First-principles data

HSE06 gives Mg3O4H2 (space group P-3m1) a calculated smallest direct band-gap energy Eg,dir of 5.99 eV.